AuMg2GaO4 (I-42m) by LDA (remark: doubtful: it includes the strain energy of another functional's geometry) -> energy of formation -2.0 eV/atom